Simulation summary

Q: What does PBEsol give for Fe4STe3 (Pmm2) (-1% biaxial strain in the (100) plane)?
A: The lattice parameter a is 3.599 Å, the b-axis lattice constant is 7.158 Å, the unit-cell parameter c is 6.139 Å, the mass density is 6.702 g/cc, the mean distance to the closest neighbouring atom is 2.341 Å and the min. Te–1NN distance is 2.481 Å.